harmonic transition-state theory on RPBE//rev-vdW-DF2 gives the reaction Ru(Me-amd)2(CO)2* → Ru(CH3NC(CH3)NCH2)(Me-amd)(CO)2* + H* on Al/Ru-terminated RuAl(110) (Me-amd: N,N'-dimethylacetamidinate) a decadic logarithm of the forward rate coefficient in s⁻¹ at 200 °C of 10.1, a decadic logarithm of the forward rate coefficient in s⁻¹ at 300 °C of 10.6, a decadic logarithm of the forward rate coefficient in s⁻¹ at 400 °C of 11.0, a log10 kb (s⁻¹ per site, unit coverages) at 300 °C of 0.6 and a log10 of the reactive sticking probability at 300 °C of -9.4.

ωB97M-V//ωB97X-D3(BJ) predicts that the gas-phase protolysis Rh(EtCp)(cod) + HCOOH → Rh(HCOO)(cod) + EtCpH (EtCpH: 1-ethylcyclopentadiene, cod: 1,5-cyclooctadiene) has a ratio of the Eckart tunneling-corrected to the uncorrected rate constant for the highest TS at 100 °C of 4.5, a ratio of the Eckart tunneling-corrected to the uncorrected rate constant for the highest TS at 200 °C of 2.5, a ratio of the Eckart tunneling-corrected to the uncorrected rate constant for the highest TS at 300 °C of 1.8 and a ratio of the Eckart tunneling-corrected to the uncorrected rate constant for the highest TS at 400 °C of 1.6.

r²SCAN gives the 102 O atoms in amorphous 3:2:1 indium-gallium-zinc oxide (non-defective cell, melt-quench realization 3) (remark: not checked against measurements; a learned potential made the glass) an average initial-state chemical shift in O 1s binding energy for the 5 atoms coordinated to 3 In and 1 Zn, with respect to the mean over all oxygen atoms of -0.13 eV, an initial-state O 1s core-level shift (CLS) from the mean binding energy of all O sites, averaged over the 6 with 4 In nearest neighbours of -0.07 eV, an average initial-state chemical shift in O 1s binding energy for the 9 atoms coordinated to 1 In and 2 Ga, with respect to the mean over all oxygen atoms of -0.03 eV, an initial-state O 1s core-level shift (CLS) averaged over the 3 sites bonded to 1 In, 2 Ga and 1 Zn and referenced to the mean binding energy of all O sites of 0.16 eV, an initial-state O 1s core-level shift (CLS) averaged over the 6 sites bonded to 1 In, 1 Ga and 1 Zn and referenced to the mean binding energy of all O sites of 0.04 eV and an initial-state O 1s core-level shift (CLS) averaged over the 4 sites bonded to 1 In, 1 Ga and 2 Zn and referenced to the mean binding energy of all O sites of 0.03 eV.

r²SCAN gives an O atom (bonded to 3 In; 3.22 Å from the defect) at an O vacancy (charge +2; the missing O was bonded to 1 In and 2 Zn; nearest metals Zn at 2.0 Å, Zn at 2.1 Å, In at 2.3 Å, Zn at 3.2 Å and In at 3.6 Å) in a-In-Zn-O (cation ratio In:Zn = 5:1) (remark: not checked against measurements; a learned potential made the glass; without the cell's charged background, about 0.2 eV higher per unit of positive charge; with the core hole its sign may differ) an initial-state ΔBE(O 1s) vs. the O mean in the defect-free film of -0.06 eV and an initial-state O 1s core-level binding energy shift relative to the same atom in the defect-free structure of 0.13 eV.

HSE06 (partly with r²SCAN force constants) + T-matrix and Boltzmann transport gives a vanadium-on-Si substitution in β-silicon nitride (direction-averaged, q = +1, n_def = 1e20 cm⁻³, carrier-phonon scattering not included) (remark: the same calculation in r2SCAN missed its lab check on dopants that give free carriers; the defect's scattering is probably a little low; this method makes the pure crystal's conductivity far too high) a κ_lat at 300 K with the defect modeled as a pure force-constant perturbation of 156 W/(m K).

ωB97M-V/SMD//B3LYP-D4 gives the third transition state in the aqueous cleavage of the Ge-N bond of GeF3-NH2 (a cluster model of the oxidised surface of a nitride of Ge) by HF with H3O⁺ (3 further explicit waters, etchant at 1 mol/L, its parts already together, associative path; at this point: Ge-O forms and H transfer) a Wiberg bond index (WBI) for the Ge-N bond to the departing group of 0.55, an IAO charge on the central Ge atom of 1.92 e and an IAO partial charge of the leaving nitrogen atom of -0.75 e.

r²SCAN predicts that Ga migration by the vacancy mechanism in NbC (space group Fm-3m) (on Nb's site, paired with a vacancy of Nb) has a net Bader charge of the Ga atom in the transition state of 1.24 e, a local magnetic moment on Ga in the transition state of 0 μ_B, a V_rel (saddle point) of 4.5 Å3, a minimum Ga-C distance at the transition state of 2.00 Å and a minimum Ga-Nb distance at the transition state of 2.58 Å.

r²SCAN ΔSCF on r²SCAN+rVV10 geometries predicts that an O atom (bonded to C, and to 2 W of the surface; one of 2 alike) of intact adsorbed CoCp(CO)2 on pristine W(110) (adsorbate coverage of 0.88 per nm²) (remark: its lab check passed, but had no case like this; at best metastable, as a reacted form is lower) has a binding energy of the O 1s photoemission line (zero at the Fermi level, calibrated using one measured line) of 531.27 eV.

RPBE//rev-vdW-DF2 predicts that the reaction Ru(CH2CHCHCH2)(PhEt)* → Ru(CH2CHCHCH)(PhEt)* + H* on Ru(0001) precovered with 7.5 O per nm² (1.59 nm² cell, PhEt: ethylbenzene) (remark: an adsorbate's ring lies on the surface, and has nearly left its metal; an adsorbed state may be short-lived; the barrier may be far too high, as the path may not begin at the reactant's lowest pose; the reactant is unbound in this method, so this means little) has a forward activation barrier from the adsorbed reactant of 1.00 eV.

RPBE//rev-vdW-DF2 gives Mo(PhEt)2 adsorbed on Mo(321) precovered with 9.0 NH per nm² (1.67 nm² cell, PhEt: ethylbenzene) (remark: the same calculation in rev-vdW-DF2 missed its lab check on clean surfaces; the search may have missed a lower arrangement of the layer) an adsorption energy, with more negative values meaning stronger binding of 0.38 eV.

harmonic transition-state theory on optB88-vdW//rev-vdW-DF2 predicts that HCl dissociation (HCl* → Cl* + H*) on TaSi2(10-12), Si terminated, at a Cl precoverage of 5.2 per nm² (surface cell area 1.53 nm²) (remark: the same calculation in rev-vdW-DF2 missed its lab check on clean surfaces' barriers) has a decadic logarithm of the forward rate coefficient in s⁻¹ at 200 °C of 9.7, a decadic logarithm of the forward rate coefficient in s⁻¹ at 300 °C of 10.1, a decadic logarithm of the forward rate coefficient in s⁻¹ at 400 °C of 10.4 and a log10 kb (s⁻¹ per site, unit coverages) at 300 °C of 0.0.

rev-vdW-DF2//r²SCAN+rVV10 predicts that the reaction I(g) → I(surface) on bare InP(110) following iodine adsorption, 5.4 × 10¹⁴ cm⁻² I added (1.47 nm² surface cell) (remark: r2SCAN+rVV10 missed its lab check on metals; a rebuilt layer, which a real surface needn't reach) has a ΔEr averaged over coverage from 0 to this value of -2.39 eV.